[r²SCAN] Zn₃AuPtRhZr₃ [No. 174]: mean interband ε″ (800–2500 nm) = 37
[r²SCAN] GaY₂Se [No. 63]: mean interband ε″ (800–2500 nm) = 24
[r²SCAN] LaPdAl2Ge [I4mm]: mean interband ε″ (800–2500 nm) = 29
[r²SCAN] Zn₃Ba₃Si₂ [No. 63]: mean interband ε″ (800–2500 nm) = 19
[r²SCAN] Nb₂TaAs [No. 82]: mean interband ε″ (800–2500 nm) = 53
[r²SCAN] PdMgBaGe₂ [No. 119]: mean interband ε″ (800–2500 nm) = 18
[r²SCAN] Au₃Ni [No. 123]: mean interband ε″ (800–2500 nm) = 73
[r²SCAN] Al₃ZnZr₃Ge₂ [No. 189]: mean interband ε″ (800–2500 nm) = 27